Calculated properties

Within PET-OMat-S (machine-learned potential), trigonal Ta₅Ru₇ (P3̄m1) is found to have a bulk modulus of 246 GPa.

Within PET-OMAD-S (machine-learned potential), tetragonal Zr₄AlAs (P4/mcc) is found to have a bulk modulus of 101 GPa.

tetragonal Nb₃MoAl₄ (I4mm) was studied in HSE06, where its bulk modulus equals 148 GPa.

triclinic TiAlBrCl₅ (P1) was studied in MACE-MPA-0 (machine-learned potential), where its bulk modulus equals 27 GPa.

Within HSE06, SrPbZr3O8 (Cm) is found to have a bulk modulus of 100 GPa.

AgInSn (P2/m) was studied in PBEsol, where its bulk modulus equals 62 GPa.

rhombohedral Pt₄Au₄MgAg₇ (R3m) was studied in MACE-MPA-0 (machine-learned potential), where its bulk modulus equals 126 GPa.

tetragonal Mg₅Ni (P4/mmm) was studied in EAM (force field) (remark: doubtful: it relaxed to a cell whose proportions differ from the given one's by over 8%), where its bulk modulus equals 46 GPa.

Within PET-OMat-S (machine-learned potential), monoclinic RhCuSe₄ (P2/m) is found to have a bulk modulus of 46 GPa.

Within PET-OMat-S+D3(BJ) (machine-learned potential), monoclinic KAlSe₂ (C2/c) is found to have a bulk modulus of 19 GPa.

triclinic Cu₃TaNbO₈ (P1) was studied in r2SCAN (remark: not the ground state), where its bulk modulus equals 122 GPa.

orthorhombic Ti₂WCo (Cmmm) was studied in vdW-DF2, where its bulk modulus equals 157 GPa.

Zr2NiPt (Pmc21) was studied in r2SCAN, where its bulk modulus equals 161 GPa.

Within MACE-MPA-0 (machine-learned potential), tetragonal Th₃NpO₄Se₄ (I4mm) is found to have a bulk modulus of 114 GPa.

LiBaBiICl5 (P1) was studied in SevenNet-l3i5 (machine-learned potential), where its bulk modulus equals 20 GPa.

Within PBEsol, tetragonal Ta₃Nb₅ (P4/mmm) is found to have a bulk modulus of 191 GPa.

Within PBEsol, tetragonal Sc₄AuGa₃ (P4/mmm) is found to have a bulk modulus of 92 GPa.

orthorhombic Fe₅Ni₃B₄ (Amm2) was studied in MACE-MPA-0 (machine-learned potential), where its bulk modulus equals 224 GPa.

monoclinic Sn₂GeS₂Se₄ (C2/m) was studied in PET-OMat-S+D3(BJ) (machine-learned potential), where its bulk modulus equals 37 GPa.

rhombohedral Y₂Pt₆Si (R3̄m) was studied in PET-OMAD-S (machine-learned potential), where its bulk modulus equals 179 GPa.

Within MACE-MPA-0 (machine-learned potential), orthorhombic Mg₃Zn₅S₃O₂SeTe₂ (Pmm2) is found to have a bulk modulus of 56 GPa.

Within HSEsol, monoclinic MoW₂Mn₆Si₃ (C2/m) is found to have a bulk modulus of 312 GPa.

hexagonal BaPdO₃ (P6₃mc) was studied in SevenNet-l3i5 (machine-learned potential), where its bulk modulus equals 66 GPa.

fcc Ac was studied in r2SCAN, where its bulk modulus equals 22 GPa.